Q: What does DFT (r2SCAN) give for HgZn4Te5 in No. 44?
A: The E_form is -0.48 eV atom⁻¹.

Task: estimate the r2SCAN+SOC result for Ti3GaN in P4/mbm (remark: doubtful: it includes the strain energy of another functional's geometry).
Answer: E_form -1.11 eV atom⁻¹

Q: What does DFT-PBEsol give for a (110)-oriented surface of WCrFeAl in No. 216 (6.2-Å-thick slab)?
A: The density of states within about 0.2 eV of the Fermi energy is 0.848 states/eV per atom, the spin polarization P close to the Fermi level is -21.46 % and the highest spin moment of any atom is 2.471 Bohr magnetons.

Q: What does DFT-PBEsol give for a (100)-oriented surface of MgCdZnS3 in No. 44 (7.9-Å-thick slab)?
A: The γ_surf is 0.51 J m⁻².

Task: estimate the DFT (r2SCAN) result for neutral Va(Al) (site 1 of 2) in HgAl2Po4 in No. 82 (35-atom supercell, elemental reference states) (remark: doubtful).
Answer: E_f 2.56 eV

Task: estimate the DFT-PBEsol result for Sc3Cu2Al in No. 123.
Answer: E_form -0.34 eV atom⁻¹

Task: estimate the hybrid DFT (HSE06) result for CsMgZn3P3 in No. 25.
Answer: CBM effective mass 0.26 m_0

Q: What does HISS give for a (100)-oriented surface of BaZnTiSe4 in No. 125 (12.2-Å-thick slab)?
A: The VBM depth below vacuum is 6.67 eV.

Q: What does DFT (LDA) give for a (110)-oriented surface of La5Se4S in No. 139 (6.0-Å-thick slab)?
A: The E_vac − E_F is 3.01 eV.

Q: What does DFT (r2SCAN) give for neutral Va(Br) (site 1 of 3) in K2CuBr3 in No. 62 (48-atom supercell, elemental reference states)?
A: The E_f is 4.05 eV.

Task: estimate the optPBE-vdW result for Cu8Se in No. 139.
Answer: density of states within about 0.2 eV of the Fermi energy 0.312 states/eV per atom

Q: What does DFT-PBEsol give for Cs3NaTe4 in No. 71?
A: The lowest zone-center optical phonon frequency (negative if imaginary) is -32.30 1/cm.

Task: estimate the GFN1-xTB (tight binding) result for Ni substituting for In in Ti3InS6 in R-3 (1 in 4).
Answer: density of states within about 0.4 eV of the Fermi energy 2.046 states/eV per atom

Task: estimate the hybrid DFT (HSE06) result for a (11-20)-oriented surface of MgCdS2 in No. 160 (4.1-Å-thick slab).
Answer: mean distance to the closest neighbouring atom 2.397 angstrom, slab thickness between the outermost nuclei 2.496 angstrom and shortest interatomic distance 2.358 angstrom

Q: What does hybrid DFT (HSE06) give for the (11-20) surface of CaAlAsO in P63mc (7.8 Å film)?
A: The mean distance to the closest neighbouring atom is 2.008 angstrom, the slab thickness between the outermost nuclei is 6.447 angstrom and the shortest interatomic distance is 1.695 angstrom.

Task: estimate the r2SCAN+rVV10 result for a (110)-oriented surface of TiHfCN in No. 123 (8.8-Å-thick slab).
Answer: density of states within about 0.2 eV of the Fermi energy 0.218 states/eV per atom

Q: What does HSEsol give for MgCd2SSe2 in No. 71?
A: The theoretical direct gap E_g,dir is 1.193 eV.

Q: What does DFT-PBEsol give for the (010) surface of Co4PdNi in Amm2 (7.6 Å film)?
A: The density of states within about 0.2 eV of the Fermi energy is 1.111 states/eV per atom, the spin polarization P close to the Fermi level is -74.73 % and the highest spin moment of any atom is 1.999 Bohr magnetons.

Task: estimate the hybrid DFT (HSE06) result for neutral Va(In) (11-fold site) in BaPt4In6 in No. 187 (supercell of 33 atoms).
Answer: density of states within about 0.4 eV of the Fermi energy 0.325 states/eV per atom

Q: What does PET-MAD-S 1.6 (machine-learned potential) give for CdHg2ZnTe4 in Cm?
A: The V/N is 33.7 Å³/atom.

Task: estimate the v2-sregTM result for a slab model of the (10-11) surface of ZrB2 (zirconium diboride) (t ≈ 13 Å, outermost Zr atoms replaced with Ti).
Answer: density of states within about 0.2 eV of the Fermi energy 0.236 states/eV per atom

Q: What does DFT (r2SCAN) give for ScHfAu4 in P4/mmm?
A: The E_form is -0.77 eV atom⁻¹.

Task: estimate the PET-OMAD-S (machine-learned potential) result for the (010) surface of Mg4La2IrRh in Amm2 (8.3 Å film).
Answer: γ_surf 0.93 J m⁻²

Q: What does DFT (r2SCAN) give for a (101)-oriented surface of NiAuSn4 in No. 123 (11.2-Å-thick slab)?
A: The γ_surf is 0.46 J m⁻².